## bare (101) surface of anatase TiO2, surface Ti atom (bonded to 5 O, and to F of the adsorbate; 0.8 Å below the adsorbate-free surface's top heavy atom) beside intact adsorbed hexafluoroacetylacetone (enol), coverage 0.86 × 10¹⁴ cm⁻²
HSE06 ΔSCF on r2SCAN+rVV10 geometries results
remark: its lab check passed, but had no case like this; at best metastable, as a reacted form is lower; less sure, as electrons probably drifted into a level that the hole pulls down; less sure for a transition metal in a compound
titanium 2p3/2 core-electron binding energy shift (ΔCEBE) from the same level in the substrate: -0.23 eV

## InP (space group #216), Ge on In's site at the In core of the perfect 60° dislocation, Burgers vector 1/2⟨110⟩, line along ⟨110⟩, glide plane (111), core structure: glide set, with a 5/7 ring and a single period, one defect per 16.7 Å of line
r²SCAN results
d_min(Ge–X) in bulk, X = any neighboring atom, charge state +1: 2.38 Å
Lowdin charge of Ge, bulk defect in charge state +1: 0.35 e